Computed values

r2SCAN+rVV10 run on CsNaAgSb [P-3m1] finished: bulk modulus = 19 GPa